DFT results

MgSiO3 (No. 12) / HSE06+BSE / binding energy of the lowest direct exciton 0.919 eV / energy of the lowest bright exciton 5.996 eV / refractive index at 589 nm with excitons 1.701 [expt.: MgSiO3 (clinoenstatite, P21/c): refractive index 1.66 (at 589 nm)]
ZrVIr intermetallic (No. 74) / PBEsol+DMFT / largest lasting moment of a d shell in the paramagnet 0.213 μB / largest instantaneous moment of a d shell 1.867 μB / mass enhancement of the quasiparticles 1.154
In5AlAs6 (Pmm2) / DFT (PBEsol) / shear modulus (Hill average) 27.78 GPa / Young's modulus (Hill average) 71.78 GPa / Poisson's ratio (Hill average) 0.292 / Vickers hardness (empirical estimate) 4.194 GPa / longitudinal speed of sound in a polycrystal 4.208 km/s / transverse speed of sound in a polycrystal 2.280 km/s
Ti5In intermetallic (No. 189), +1% (0001) biaxial strain / DFT (PBEsol) / lowest optical phonon at the zone centre (negative if imaginary) 117.2 cm⁻¹
Ti4ZrRh intermetallic (No. 123) / r²SCAN+SOC / volume 17 Å³ per atom
WO3 (tungsten oxide) (No. 129), shear strain of +4.5% between the [001] and [110] directions / optB88-vdW / lowest optical phonon at the zone centre (negative if imaginary) -209.7 cm⁻¹
LaNb2Al4 intermetallic (No. 139) / PBEsol+DMFT / theoretical band gap 0.0 eV
Cd5MgS5Se (P3m1) / GW (G₀W₀@r²SCAN) / theoretical smallest direct gap 2.473 eV
Pd2AuIn intermetallic (No. 123) / DFT (PBEsol) / volume 16 Å³ per atom
CsRbAu2Cl2F4 (No. 8) / rev-vdW-DF2 (remark: doubtful) / mean electron mass 4.85 electron masses
GdIr2Ga2 intermetallic (No. 139) / MACE-MPA-0 (machine-learned potential) / lowest optical phonon at the zone centre (negative if imaginary) 67.51 cm⁻¹
Sc2Ga2InN5 (scandium gallium indium nitride) (No. 71) / hybrid DFT (HSE06) (remark: doubtful: the cell and its end members may not have kept one structure) / energy of mixing from Sc4InN5 and Ga4InN5 in the Immm structure 38.11 meV/atom
CsKTa2O6 (cesium potassium tantalum oxide) (No. 225) / revTPSS (remark: doubtful: it includes the strain energy of another functional's geometry) / energy of formation -2.5 eV per atom
Sn6STe5 (No. 164), in the unit cell of Pb6STe5 / DFT (r2SCAN) / lowest optical phonon at the zone centre (negative if imaginary) -95.36 cm⁻¹
TiNbSi2 (titanium niobium silicide) (No. 12) / PET-MAD-S 1.6 (machine-learned potential) / energy of formation -0.4 eV per atom
BaPd2 intermetallic (No. 191) / DFT (r2SCAN) / lowest optical phonon at the zone centre (negative if imaginary) 69.15 cm⁻¹
YPdZnSi2 (I-4m2) / DFT (r2SCAN) / density of states within about 0.2 eV of the Fermi level 0.194 states/eV per atom / Drude plasma energy (mean over directions) 4.480 eV / Drude plasma energy (in the basal plane) 4.649 eV / Drude plasma energy (along c) 4.121 eV / resistivity times mean free path, ρλ (mean over directions) 20.58 10⁻¹⁶ Ω m² / resistivity times mean free path, ρλ (in the basal plane) 20.24 10⁻¹⁶ Ω m²
Sc4BiAs2Te (No. 65) / r²SCAN+SOC / volume 23 Å³ per atom
Y3GeSe2 (No. 12) / DFT (r2SCAN) / volume 25 Å³ per atom
BeCuGaSe3 (beryllium copper gallium selenide) (No. 8) / MVS (remark: doubtful) / mean electron mass 0.33 electron masses
YCu2GeP (No. 107) / PET-OMat-S (machine-learned potential) (remark: without LO-TO splitting) / top optical phonon 321 cm⁻¹
MnInGaTe4 (manganese indium gallium telluride) (No. 82) / hybrid DFT (HSE06) (remark: not the ground state) / mean electron mass 0.58 electron masses
Ga2S2Te (I41md) / DFT (r2SCAN) / lattice constant a 7.139 Å / lattice constant c 10.23 Å / density 4.220 g/cm³ / mean distance to the nearest neighbour 2.350 Å / shortest distance from Te to its first shell of neighbours 2.561 Å / longest distance from Te to its first shell of neighbours 2.561 Å
Ag2Al2TeSe3 (No. 5) / PET-OMAD-S+D3(BJ) (machine-learned potential) / volume 25 Å³ per atom